crystal  space group  case  functional  E_f (close antisite pair) [eV]
ZnS  P63mc, #186  single S ↔ Zn site swap, charge: 0  r2SCAN  7.10